Computed values

According to LDA, the (100) surface of MgW (Cmmm) (11.8 Å film) has a work function of 3.25 eV.
According to PBE, a (100)-oriented theta-aluminum(III) oxide surface (C2/m) (22.9 Å thin film) has an electron affinity of 2.54 eV. When Al2O3 (phase not stated) is measured, the electron affinity is 1.35 eV.